LaPtGa3 [I-4m2] | r2SCAN | La 5d electron count per atom (filled states) 2.1 | lanthanum 5d band centre (filled states only, Fermi level at zero) -2.33 eV | La 4f electron count per atom (filled states) 0.2 | lanthanum 4f band centre (filled states only, Fermi level at zero) -1.78 eV | Pt 5d electron count per atom (filled states) 9.0 | platinum 5d band centre (filled states only, Fermi level at zero) -3.22 eV
AsLaNiPdSb [P4/nmm] | r2SCAN | La 5d electron count per atom (filled states) 2.2 | lanthanum 5d band centre (filled states only, Fermi level at zero) -3.00 eV | La 4f electron count per atom (filled states) 0.2 | lanthanum 4f band centre (filled states only, Fermi level at zero) -2.00 eV | Ni 3d electron count per atom (filled states) 8.9 | nickel 3d band centre (filled states only, Fermi level at zero) -2.28 eV
Mg3Ag4In [P4/mmm] | r2SCAN | Ag 4d electron count per atom (filled states) 9.9 | silver 4d band centre (filled states only, Fermi level at zero) -5.47 eV | In 5s electron count per atom (filled states) 1.5 | indium 5s band centre (filled states only, Fermi level at zero) -6.06 eV | In 5p electron count per atom (filled states) 3.2 | indium 5p band centre (filled states only, Fermi level at zero) -3.05 eV
intermetallic Hf5NbRh4 [P4/mmm] | r2SCAN | Hf 5d electron count per atom (filled states) 2.9 | hafnium 5d band centre (filled states only, Fermi level at zero) -2.83 eV | Nb 4d electron count per atom (filled states) 4.4 | niobium 4d band centre (filled states only, Fermi level at zero) -1.58 eV | Rh 4d electron count per atom (filled states) 8.3 | rhodium 4d band centre (filled states only, Fermi level at zero) -3.38 eV
intermetallic HfMn8Al3 [P3m1] | r2SCAN | Hf 5d electron count per atom (filled states) 3.3 | hafnium 5d band centre (filled states only, Fermi level at zero) -2.24 eV | Mn 3d electron count per atom (filled states) 5.7 | manganese 3d band centre (filled states only, Fermi level at zero) -2.80 eV | Al 3p electron count per atom (filled states) 2.6 | aluminum 3p band centre (filled states only, Fermi level at zero) -3.50 eV
NiSnTe4 [P2/m] | r²SCAN+rVV10 | Ni 3d electron count per atom (filled states) 8.9 | nickel 3d band centre (filled states only, Fermi level at zero) -2.01 eV | Sn 5s electron count per atom (filled states) 1.5 | tin 5s band centre (filled states only, Fermi level at zero) -7.42 eV | Sn 5p electron count per atom (filled states) 2.3 | Te 5s electron count per atom (filled states) 1.9
CaRhPdAs2 (calcium rhodium palladium arsenide) [I-4m2] | r2SCAN | As 4p electron count per atom (filled states) 3.7 | arsenic 4p band centre (filled states only, Fermi level at zero) -4.46 eV
intermetallic TiNbSn [P6_3/mmc] | r2SCAN | Ti 3d electron count per atom (filled states) 2.9 | titanium 3d band centre (filled states only, Fermi level at zero) -1.82 eV | Nb 4d electron count per atom (filled states) 4.4 | niobium 4d band centre (filled states only, Fermi level at zero) -1.97 eV | Sn 5s electron count per atom (filled states) 1.3 | tin 5s band centre (filled states only, Fermi level at zero) -8.54 eV